{"formula": "LaDy5Al6O18", "sg": "Pmc2_1", "case": "(001) surface plane", "xc": "r2SCAN", "γ_surf [J/m2]": 1.73}
{"formula": "V4Cd2C3", "sg": "R-3m", "case": "(0001) surface", "xc": "r2SCAN", "γ_surf [J/m2]": 0.65}
{"formula": "ZrGe7O16", "sg": "C2", "xc": "PBEsol", "cell volume per atom [Å³/atom]": 16.3}
{"formula": "Li12Zr26N39", "sg": "P-3", "case": "H_i defect", "xc": "r2SCAN", "interstitial hydrogen binding energy [eV]": 1.98, "volume change on inserting one H atom [Å^3]": 0.8, "ΔM_tot of the cell on adding one H atom [μ_B]": 0.00}
{"formula": "Bi4SbS7", "sg": "Cm", "case": "(001) surface plane", "xc": "r2SCAN+rVV10", "γ_surf [J/m2]": 0.30}
{"formula": "TiTe3", "sg": "P2_1/m", "case": "(10-3) surface plane", "xc": "vdW-DF-cx", "remark": "perhaps lowered by a distortion", "γ_surf [J/m2]": 0.32}
{"formula": "Hf2TaV3O14", "sg": "R-3", "xc": "r2SCAN+U", "net magnetization [μB per atom]": 0.00}
{"formula": "AgScBr4", "sg": "Cmmm", "xc": "HSEsol", "calculated smallest valence-to-conduction band separation at the same k-point [eV]": 2.66, "volumetric mass density [g/cm^3]": 4.55, "energy above the convex hull of competing phases [meV atom⁻¹]": 47}
{"formula": "Ba4Al6O12Te", "sg": "I-43m", "case": "(110) surface", "xc": "r2SCAN", "γ_surf [J/m2]": 1.13}
{"formula": "Si4BC4P", "sg": "R3m", "xc": "r2SCAN", "net magnetization [μB per atom]": 0.00}
{"formula": "Li2TlMgSbSe4", "sg": "P3m1", "xc": "r2SCAN+rVV10", "cell volume per atom [Å³/atom]": 24.9}
{"formula": "Li2MgNiAs2", "sg": "I-42d", "case": "(110) surface", "xc": "PET-MAD", "MLIP molecular adsorption energy of H2 (MLIP-relaxed structures) [eV]": -0.07}
{"formula": "CdSb2O6", "sg": "P321", "case": "(30-32) surface plane", "xc": "r2SCAN", "ionisation energy [eV]": 6.89}
{"formula": "MgMo2O4", "sg": "Fd-3m", "case": "(100) surface plane", "xc": "r2SCAN+U", "remark": "may be polar", "γ_surf [J/m2]": 1.89}
{"formula": "Ag2Te3O8", "sg": "P-1", "xc": "r2SCAN", "net magnetization [μB per atom]": 0.00}
{"formula": "Sr6MgFe2WO14", "sg": "P4/n", "case": "neutral O vacancy, O-rich", "xc": "r2SCAN", "ΔEf [eV]": 1.21}